Computed values

(-111) facet of monoclinic HfO2 bearing 2.3 terminal and 2.3 bridging hydroxyl (OH) groups per square nanometer, reaction O-[C3H9Si]* + Hf(NMe2)4 → O-Hf(NMe2)3* + [C3H9Si]NMe2 (Hf(NMe2)4 = tetrakis(dimethylamido)hafnium) at a full inhibitor layer of (dimethylamino)trimethylsilane (bound by SiMe3(NMe2) + H* → SiC3H9* + C2H7N; 3.1 per nm²), supercell area 1.31 nm², p_gas = 10 Pa by transition-state theory on optB88-vdW//r2SCAN+rVV10 (remark: not checked against measurements; from a constrained structure, not a true saddle; the final products' energy is unknown; with estimated vibrations) -> log10 of the net rate per site in s⁻¹, ignoring competing reactions (150 °C) -42.4, log10 of the net rate per site in s⁻¹, ignoring competing reactions (250 °C) -36.0, log10 of the net rate per site in s⁻¹, ignoring competing reactions (350 °C) -31.6
bare Ru(0001) surface, reaction Ru(EtCp)2 → C14H17Ru* + H* (by C-H scission; Ru(EtCp)2 = bis(ethylcyclopentadienyl)ruthenium) at a full inhibitor layer of (tert-butyl)(dimethylamino)dimethylsilane (bound by SiMe2(tBu)(NMe2) → SiC8H20N* + ½ H2; 1.9 per nm²), supercell area 1.57 nm², p_gas = 10 Pa by transition-state theory on optB88-vdW//r2SCAN+rVV10 (remark: not checked against measurements; an unconfirmed saddle; assumes that the H is carried off; the inhibitors move aside, over an unknown barrier; with estimated vibrations) -> log10 of the net rate per site in s⁻¹, ignoring competing reactions (150 °C) -12.1, log10 of the net rate per site in s⁻¹, ignoring competing reactions (250 °C) -10.1, log10 of the net rate per site in s⁻¹, ignoring competing reactions (350 °C) -8.7
bare RuO2(110), reaction Hf(NMe2)4 → Hf(NMe2)3* + NMe2* (Hf(NMe2)4 = tetrakis(dimethylamido)hafnium), 1.18 nm² cell, gas at 10 Pa by transition-state theory on r2SCAN+rVV10 (remark: this method missed its lab check on sticking probabilities; an upper limit; no saddle was found; r2SCAN+rVV10's magnetism here may be an artefact) -> log10 of the net rate per site in s⁻¹, ignoring competing reactions (150 °C) 4.1, log10 of the net rate per site in s⁻¹, ignoring competing reactions (250 °C) 4.1, log10 of the net rate per site in s⁻¹, ignoring competing reactions (350 °C) 4.0, log10 of the net rate per site in s⁻¹, ignoring competing reactions (450 °C) 4.0
Si(100)-(2×1):H with one H per dimer atom, reaction Si-H* + Hf(OiPr)4 → Si-Hf(OiPr)3* + iPrOH (Hf(OiPr)4 = tetraisopropoxohafnium), supercell area 2.36 nm², p_gas = 10 Pa by transition-state theory on ωB97M-V//r2SCAN+rVV10 (remark: r2SCAN+rVV10 missed its lab check on sticking probabilities; with estimated vibrations) -> log10 of the net rate per site in s⁻¹, ignoring competing reactions (150 °C) -8.3, log10 of the net rate per site in s⁻¹, ignoring competing reactions (250 °C) -7.2, log10 of the net rate per site in s⁻¹, ignoring competing reactions (350 °C) -6.5, log10 of the net rate per site in s⁻¹, ignoring competing reactions (450 °C) -6.0